Calculated properties

PBEsol run on rhombohedral Zn3Cd2MgO6 in R3, No. 146 finished: harmonic mean of the directional hole effective masses = 0.413 m₀
r2SCAN+D3(BJ)-ATM run on Ba3HfTi2O9 in P-3m1 finished: harmonic mean of the directional hole effective masses = 1.233 m₀, highest phonon frequency at q = 0 for the cell used in the calculation = 785.5 1/cm
r2SCAN+D3(BJ)-ATM run on orthorhombic CdAgCsSe2 in Cmme, No. 67 finished: harmonic mean of the directional hole effective masses = 0.853 m₀
r²SCAN run on orthorhombic Al5NP4 in Imm2, No. 44 finished: harmonic mean of the directional hole effective masses = 0.438 m₀
optB88-vdW run on cubic SrNaAs in F-43m, No. 216 (remark: doubtful) finished: harmonic mean of the directional hole effective masses = 1.212 m₀
r²SCAN run on tetragonal HgLaAsO in P4/nmm, No. 129 finished: harmonic mean of the directional hole effective masses = 0.301 m₀
r²SCAN run on rhombohedral ordered ZnIn0.5Ga1.5O4 in R-3m, No. 166 (remark: doubtful) finished: harmonic mean of the directional hole effective masses = 1.978 m₀
r²SCAN run on orthorhombic MgSrSe4 in I222, No. 23 finished: harmonic mean of the directional hole effective masses = 0.684 m₀